DFT-PBE predicts that Cs4BaMnTe4 (I-4) has a density of 4.14 g/cm³, an energy above competing phases of 110 meV/atom and a cohesive energy of 2.80 eV/atom. DFT-PBE predicts that Sc3SnC (Pm-3m) has a density of 4.74 g/cm³, an energy above competing phases of -199 meV/atom, a cohesive energy of 5.47 eV/atom and a states at Fermi level of 0.53 per eV per atom. DFT-PBE gives Zr4NiBi2 (I4/mcm) a density of 8.59 g/cm³, an energy above competing phases of 45 meV/atom, a cohesive energy of 5.34 eV/atom and a states at Fermi level of 1.00 per eV per atom. DFT (r2SCAN) gives Ba3HfTi2O9 (P63/mmc) a density of 6.62 g/cm³, an energy above competing phases of 6 meV/atom and a cohesive energy of 6.64 eV/atom. DFT (r2SCAN) gives LaIr3Ga2 (P6/mmm) a density of 13.40 g/cm³, an energy above competing phases of -53 meV/atom, a cohesive energy of 5.91 eV/atom and a states at Fermi level of 0.56 per eV per atom. DFT (r2SCAN) gives SrCu2B2C (I4/mmm) a density of 5.58 g/cm³, a cohesive energy of 5.01 eV/atom and a states at Fermi level of 0.23 per eV per atom. DFT (r2SCAN) predicts that InVMoO7 (P63) has a density of 3.27 g/cm³, an energy above competing phases of 14 meV/atom and a cohesive energy of 5.44 eV/atom. DFT (r2SCAN) predicts that TaAuZn (F-43m) has a density of 13.82 g/cm³, a cohesive energy of 3.88 eV/atom and a states at Fermi level of 0.297 per eV per atom. r²SCAN+rVV10 predicts that NaGeCl3 (P213) has a density of 2.57 g/cm³, an energy above competing phases of 27 meV/atom and a cohesive energy of 3.24 eV/atom. DFT-PBE gives Cs3Sr2H7 (I4/mmm) a density of 3.18 g/cm³, an energy above competing phases of 20 meV/atom and a cohesive energy of 2.10 eV/atom. DFT (r2SCAN) gives LaHgGa (P63mc) a density of 8.97 g/cm³, an energy above competing phases of 14 meV/atom, a cohesive energy of 3.10 eV/atom and a states at Fermi level of 0.07 per eV per atom. DFT (r2SCAN) predicts that tugarinovite (molybdenum(IV) oxide) has a density of 6.47 g/cm³, a cohesive energy of 5.88 eV/atom and a states at Fermi level of 0.16 per eV per atom. In experiments on it, the density is 6470 kg/m³, or 6.47 g/cm³ (298 K) and the cohesive energy is 6 eV per atom (heat of atomization of crystalline solid). r²SCAN+rVV10 gives BaLu2S4 (Cmcm) a density of 6.00 g/cm³, an energy above competing phases of 34 meV/atom and a cohesive energy of 5.81 eV/atom. As measured, BaLu2S4 (CaFe2O4 type, Pnma) has a density of 5.99 g/cm³ (X-ray density). DFT (r2SCAN) predicts that BaAg2SnSe4 (P2/c) has a density of 5.16 g/cm³ and a cohesive energy of 3.35 eV/atom. When BaAg2SnSe4 (orthorhombic, I222) is measured, the density is 5.88 g/cm³ (X-ray density). DFT (r2SCAN) predicts that CsCrO2 (I-42d) has a density of 4.97 g/cm³, an energy above competing phases of 141 meV/atom, a cohesive energy of 4.35 eV/atom and a states at Fermi level of 0.21 per eV per atom. DFT (r2SCAN) predicts that BaAuGa (P63/mmc) has a density of 7.86 g/cm³, a cohesive energy of 3.42 eV/atom and a states at Fermi level of 0.86 per eV per atom. r²SCAN+rVV10 predicts that Al2SnO4 (Ama2) has a density of 4.06 g/cm³, an energy above competing phases of 108 meV/atom and a cohesive energy of 5.91 eV/atom. DFT (r2SCAN) gives RbKFe4O7 (P63mc) a density of 3.88 g/cm³, an energy above competing phases of 52 meV/atom and a cohesive energy of 4.79 eV/atom. r²SCAN+rVV10 predicts that Ge5Sb4I10 (P-3m1) has a density of 5.28 g/cm³, an energy above competing phases of 27 meV/atom and a cohesive energy of 2.65 eV/atom. DFT (r2SCAN) predicts that Th2PaO6 (P-3m1) has a density of 10.15 g/cm³, an energy above competing phases of 10 meV/atom and a cohesive energy of 7.99 eV/atom. r²SCAN+D4 gives PtP4F12 (I-43m) a density of 3.42 g/cm³ and an energy above competing phases of 13 meV/atom. r²SCAN+rVV10 predicts that Si2N2H3Cl13 (P1) has a density of 1.94 g/cm³, an energy above competing phases of 193 meV/atom and a cohesive energy of 2.94 eV/atom. PBE+U predicts that Na2NiOsO6 (P21/c) has a density of 5.68 g/cm³. DFT (r2SCAN) gives Si3BN5 (C2/m) a density of 2.92 g/cm³, an energy above competing phases of 101 meV/atom and a cohesive energy of 6.11 eV/atom. DFT-PBE gives Li5ReN4 (Pmmn) a density of 4.20 g/cm³, an energy above competing phases of -124 meV/atom and a cohesive energy of 4.38 eV/atom. r²SCAN+rVV10 predicts that CsOH·2H2O (I4mm) has a density of 3.21 g/cm³, an energy above competing phases of 17 meV/atom and a cohesive energy of 3.58 eV/atom. r²SCAN+rVV10 predicts that CsAuHg (Imm2) has a density of 9.58 g/cm³, an energy above competing phases of 59 meV/atom, a cohesive energy of 2.02 eV/atom and a states at Fermi level of 0.01 per eV per atom. r²SCAN+rVV10 gives LuAgSe2 (I41md) a density of 7.83 g/cm³, an energy above competing phases of 33 meV/atom and a cohesive energy of 4.60 eV/atom. As measured, LuAgSe2 (orthorhombic, AgErSe2 type, P212121) has a density of 7.64 g/cm³ (X-ray density). r²SCAN+rVV10 gives KZnSb (P63/mmc) a density of 4.12 g/cm³, an energy above competing phases of -99 meV/atom and a cohesive energy of 2.30 eV/atom. DFT-PBE gives KCuZrTe3 (Cmcm) a density of 5.26 g/cm³, an energy above competing phases of -28 meV/atom, a cohesive energy of 3.77 eV/atom and a states at Fermi level of 0.10 per eV per atom. r²SCAN+rVV10 gives Cs3LuO3 (C2/m) a density of 5.79 g/cm³, an energy above competing phases of 36 meV/atom and a cohesive energy of 4.40 eV/atom. DFT-PBE gives K2TiTeO6 (Fm-3m) a density of 4.70 g/cm³, an energy above competing phases of 66 meV/atom and a cohesive energy of 4.66 eV/atom.